{"formula": "amorphous SiO2 surface at a coverage of 4.1 OH per nm²", "case": "C atom (in C9H24HfN3; bonded to 3 H and C; one of 3 alike) of the adsorbed product of the step O-H* + Hf(NEtMe)4 → O-Hf(NEtMe)3* + HNEtMe, areal coverage of 0.69 per square nanometer", "xc": "r2SCAN ΔSCF on r2SCAN+rVV10 geometries", "remark": "not checked against measurements; one small patch, and a learned potential made the glass; the surface is metastable, as it has a lower form; the product may have lower forms", "shift in C 1s binding energy from that of C bonded to 3 H and another C in tetrakis(ethylmethylamino)hafnium vapour [eV]": 0.16, "initial-state part of the C 1s shift (relative to C bonded to 3 H and C in gaseous Hf(NEtMe)4) [eV]": 0.76, "final-state (screening) part of the C 1s shift (relative to C bonded to 3 H and C in gaseous Hf(NEtMe)4) [eV]": -0.60}